First-principles data

compound, symmetry, system, method, average DOS within approximately ±0.4 eV of the Fermi level [states/eV per atom], DOS spin polarization near E_F [%], maximum site-projected spin moment [μB], energy relative to the unstrained structure [meV/atom], mean in-plane normal stress in the tension-positive convention [GPa]
CoFe2Ge8Ni, Immm, +1.6% (010) biaxial strain, PBEsol, 0.394, 21.62, 0.679, 7.814, 4.524